## ordered AsSe<sub>0.5</sub>S<sub>0.5</sub> in P2<sub>1</sub>, #4
hybrid DFT (HSE06) results
calculated band gap: 1.36 eV

## Ba(OH)2·2H2O in Pm
r²SCAN+rVV10 results
calculated band gap: 5.14 eV

## In<sub>2</sub>SiCl<sub>6</sub> in Fm-3m, #225
DFT (r2SCAN) results
optical dielectric constant calculated with r2SCAN: 4.19

## CsAs<sub>2</sub>F<sub>7</sub> in C2/m, #12
DFT (r2SCAN) results
volume per atom: 18.4 Å^3/atom

## C3Bi in R-3m
r²SCAN+rVV10 results
mass density: 5.81 g cm⁻³
formation energy ΔE<sub>cp</sub> relative to the most competing phases: 42 meV atom⁻¹
E<sub>coh</sub>: 6.38 eV per atom
DOS at E<sub>F</sub>: 0.01 per eV per atom

## Tl<sub>5</sub>Y<sub>3</sub> in Cmcm, #63
DFT (r2SCAN) results
formation enthalpy: -0.42 eV per atom

## SnMnSe<sub>2</sub>Cl in C2/m, #12
r²SCAN+rVV10 results
magnetic moment per atom: 0.83 Bohr magnetons per atom

## TiVB<sub>2</sub>O<sub>6</sub> in R-3, #148
hybrid DFT (HSE06) results
volume per atom: 9.3 Å^3/atom